Calculations on Si5C in Imm2 (3 GPa) with Tersoff (force field) (remark: doubtful: it relaxed to a cell whose proportions differ from the given one's by over 8%) yield a volume of 15.6 Å³ per atom.
Calculations on SAt in P-1 with rVV10 yield a volume of 38.2 Å³ per atom.
Calculations on Al4ZrSiO10 in Amm2 with rigid-ion Morse (force field) yield a volume of 10.2 Å³ per atom.
Calculations on ordered Ta0.5Nb0.5S in P-31m with optPBE-vdW yield a volume of 15.8 Å³ per atom.